First-principles data

KNa$_2$P in Pmmn by DFT (PBEsol) → softest optical mode frequency at q = 0 (negative if unstable) 46.47 cm⁻¹
CsAgPtF6 in P312 by DFT (PBEsol) → softest optical mode frequency at q = 0 (negative if unstable) 31.46 cm⁻¹, ε$_∞$ (isotropic average) 2.486, directionally averaged long-wavelength refractive index 1.577, linear birefringence (e-ray index minus o-ray index) -0.152
Au$_3$NbTe$_4$ in P$\bar{4}$2m by MACE-MPA-0 (machine-learned potential) → softest optical mode frequency at q = 0 (negative if unstable) -25.30 cm⁻¹
MgZnHg$_4$Te$_6$ in Cm by PET-OMat-S+D3(BJ) (machine-learned potential) → softest optical mode frequency at q = 0 (negative if unstable) 18.95 cm⁻¹
Sc$_2$S$_2$Te in P$\bar{3}$m1 by DFT (r2SCAN) → softest optical mode frequency at q = 0 (negative if unstable) 77.28 cm⁻¹
TaCoIrNi in Pmmm by DFT (PBEsol) → softest optical mode frequency at q = 0 (negative if unstable) 127.0 cm⁻¹
ordered La$_2$In$_{0.5}$Ga$_{0.5}$N in P$\bar{6}$m2 by DFT (r2SCAN) → softest optical mode frequency at q = 0 (negative if unstable) 26.35 cm⁻¹
GdLi$_2$Au$_3$ in P4/mmm by DFT (PBEsol) → softest optical mode frequency at q = 0 (negative if unstable) 49.39 cm⁻¹
LaGa2 in P6/mmm, -1% uniaxial strain along [1-100] by PET-OMat-S (machine-learned potential) → softest optical mode frequency at q = 0 (negative if unstable) 51.31 cm⁻¹
chlorine in Cmce, at 1.5 GPa by vdW-DF-cx → softest optical mode frequency at q = 0 (negative if unstable) 18.76 cm⁻¹
Mg$_3$PbH$_2$ in Cmcm by HISS → softest optical mode frequency at q = 0 (negative if unstable) 51.24 cm⁻¹
BaAuP in I$\bar{4}$m2 by DFT (PBEsol) → softest optical mode frequency at q = 0 (negative if unstable) 52.11 cm⁻¹
Ag$_2$ZnSiSe$_2$Te$_2$ in C2 by MACE-MPA-0 (machine-learned potential) → softest optical mode frequency at q = 0 (negative if unstable) 35.94 cm⁻¹
YAu2Al2 in I4/mmm by PET-MAD-S 1.6 (machine-learned potential) → softest optical mode frequency at q = 0 (negative if unstable) 71.25 cm⁻¹
Pb$_2$SnZr$_3$O$_9$ in Cmmm by MACE-MPA-0 (machine-learned potential) → softest optical mode frequency at q = 0 (negative if unstable) -149.6 cm⁻¹
Li$_4$MnNiGe$_2$S$_8$ in Amm2 by PET-OMat-S (machine-learned potential) → softest optical mode frequency at q = 0 (negative if unstable) 63.61 cm⁻¹